{"compound": "intermetallic ScNi₄Bi", "space_group": "F4̄3m", "method": "DFT (r2SCAN)", "V/N [Å³ per atom]": 14.0}
{"compound": "KNaZrF₆ (potassium sodium zirconium fluoride)", "space_group": "P3̄1c", "method": "DFT (r2SCAN)", "V/N [Å³ per atom]": 17.6}
{"compound": "Fe₄CoSiB₂", "space_group": "I4/mcm", "method": "DFT (r2SCAN)", "V/N [Å³ per atom]": 9.7}
{"compound": "intermetallic ScRh₄Sn₆", "space_group": "I4̄2m", "method": "DFT (r2SCAN)", "V/N [Å³ per atom]": 20.8}
{"compound": "intermetallic Y₂Pd₅Zn₅", "space_group": "Pmmm", "method": "DFT (r2SCAN)", "V/N [Å³ per atom]": 17.0}
{"compound": "Ba2Sr8Mg", "space_group": "C2/m", "method": "DFT (r2SCAN)", "V/N [Å³ per atom]": 54.4}
{"compound": "CaAg₄Cl₆ (calcium silver chloride)", "space_group": "Cm", "method": "r²SCAN+rVV10", "V/N [Å³ per atom]": 22.8}
{"compound": "NaTlCa₂Br₆ (sodium thallium calcium bromide)", "space_group": "R3", "method": "r²SCAN+rVV10", "V/N [Å³ per atom]": 32.6}